Simulation summary

According to r2SCAN, defect chalcopyrite Ga2ZnS4 (remark: signs depend on the cell's orientation) has a piezoelectric stress coefficient (e14) of 0.11 C/m², a piezoelectric stress coefficient (e15) of 0.01 C/m², a piezoelectric stress coefficient (e31) of 0.00 C/m² and a piezoelectric stress coefficient (e36) of 0.15 C/m².
At the r2SCAN and HSE06 level, CoI2O6 (space group P21) (remark: signs depend on the cell's orientation) shows a piezoelectric stress coefficient (e14) of -0.14 C/m², a piezoelectric stress coefficient (e16) of -0.71 C/m², a piezoelectric stress coefficient (e21) of -0.80 C/m², a piezoelectric stress coefficient (e22) of -1.09 C/m², a piezoelectric stress coefficient (e23) of -0.89 C/m² and a piezoelectric stress coefficient (e25) of -0.05 C/m².